First-principles data

TiSi2 (Cmcm, orthorhombic), B bound to the Ti vacancy, B coordinated by 3 Si and 3 Ti, host Si displaced from the lattice sites
functional: PBEsol on rescaled r²SCAN geometries
remark: not checked against measurements
Eb of interstitial B to the vacancy (no ZPE, Eb > 0 for attraction): 0.96 eV
Eb(B–vacancy) for interstitial B (positive = bound, incl. r²SCAN ZPE): 1.00 eV

Ta2AlC (P63/mmc, hexagonal), B bound to the Ta vacancy, B coordination: 2 Al + 4 Ta, one Al relocated (Al site → Ta site)
functional: r2SCAN
remark: not checked against measurements; the lowest interstitial has a host atom off its site, which may take a high barrier to reach; in the undisturbed crystal it would dissolve less, bind to vacancies more strongly and perhaps move faster; a site further from the vacancy may bind it more
Eb of interstitial B to the vacancy (no ZPE, Eb > 0 for attraction): 0.02 eV
Eb of interstitial B to the vacancy (with ZPE, Eb > 0 for attraction): 0.10 eV